DFT results

At the HSE06-D3(BJ)//r2SCAN+rVV10 level, the etch step SOCl2(g) → Cl (on 1 Si) + SOCl (on 1 N and 1 Si) (SOCl2 breaking its S-Cl bond) on pristine β-Si₃N₄(0001) (1.50 nm² cell) (remark: the surface is metastable, as it has a lower form) shows a calculated energy gap Eg of the thin slab with its surface states prior to the reaction of 3.77 eV, a highest occupied orbital energy of the initial slab on the absolute vacuum scale of -6.76 eV, an E_LUMO − E_vac of the slab before reaction of -2.99 eV and a calculated thin-slab band gap including surface states with the products adsorbed of 2.58 eV.
According to HSE06-D3(BJ)//r2SCAN+rVV10, the reaction Si-H* + GaMe3 → Si-GaMe2* + CH4 (ligand exchange on a hydrogen-ended surface) on hydrogen-terminated Si(111) surface with one H atom bonded to each topmost Si (1.15 nm² cell) (remark: its k-points omit Γ, so the gap may be too wide) has a calculated initial band gap Eg of the thin slab with its surface states of 1.85 eV, a top of the slab's occupied states referenced to vacuum before the step of -5.27 eV, a vacuum-referenced LUMO level of the slab prior to the reaction of -3.42 eV, a calculated band gap Eg of the thin slab with surface states at the transition-state geometry of 1.85 eV, a calculated energy gap of the reacted thin slab including surface states once any gaseous product has left of 1.85 eV and a highest occupied orbital energy E_HOMO of the reacted slab (vacuum level at zero, any gaseous product desorbed) of -5.08 eV.
According to HSE06-D3(BJ)//r2SCAN+rVV10, the etch step (*O)HfF3 + HCl(g) → *OH + HfClF3(g) (HCl breaking the last Hf-O back bond; once the site has reacted with 2 HF; Hf in place of the reacting Si atom; the site also has a dative bond to *OH) on α-cristobalite SiO₂(101) at a single-silanol coverage of 4.9 groups/nm² (1.63 nm² cell) (remark: the reference surface relaxed to a lower form) has a calculated energy gap Eg of the thin slab with its surface states prior to the reaction of 7.76 eV, a highest occupied orbital energy of the initial slab on the absolute vacuum scale of -9.44 eV, an E_LUMO − E_vac of the slab before reaction of -1.68 eV, a calculated thin-slab E_gap incl. surface states after reaction and desorption of any volatile product of 7.64 eV, a highest occupied orbital energy ε_HOMO of the slab relative to E_vac (post-step, any volatile product removed) of -9.08 eV and an E_LUMO of the reacted slab (E_vac = 0, any gas product removed) of -1.44 eV.
According to HSE06-D3(BJ)//r2SCAN+rVV10, the etch step *AlBr2 + HBr(g) → *AlBr2-Br + H (on 1 N) (HBr splitting its H-Br bond; once the site has reacted with 2 HBr) on bare (101̄0) surface of AlN (0.93 nm² cell) (remark: the reference surface relaxed to a lower form; the site starts with other ligands than the equation's) has a calculated energy gap Eg of the thin slab with its surface states prior to the reaction of 3.98 eV, a highest occupied orbital energy of the initial slab on the absolute vacuum scale of -7.37 eV and an E_LUMO − E_vac of the slab before reaction of -3.39 eV.